Calculated properties

crystal, system, theory, remark, initial-state part of the Zr 3d5/2 shift (relative to Zr bonded to 4 N in gaseous Zr(NMe2)4) [eV]
"hydroxylated hexagonal La2O3(0001), with 10.0 OH per nm²", "Zr atom (in C4H13N2OZr; bonded to 2 N and O, and to 3 O of the surface) of the adsorbed product of the step O-Zr(NMe2)3* + H2O → O-Zr(NMe2)2(OH)* + HNMe2 (earlier: Zr(NMe2)4 binds at O-H and loses NMe2 as HNMe2), coverage 0.83 per nm²", r2SCAN ΔSCF on r2SCAN+rVV10 geometries, "not checked against measurements; one of several forms of this termination; the surface is metastable, as it has a lower form; the product may have lower forms; less sure for a transition metal in a compound", -0.44